Q: What does r²SCAN+rVV10 with HSE06 band edges give for interstitial Ar (Ar_i) in aluminum antimonide (AlSb) (Δμ_i = 0 for all elements, relative to the elemental phases) (remark: a lower state may be missing; not checked against measurements)?
A: The formation energy with Fermi level in mid gap is 3.04 eV and the most stable charge with Fermi level in mid gap is 0.00 e.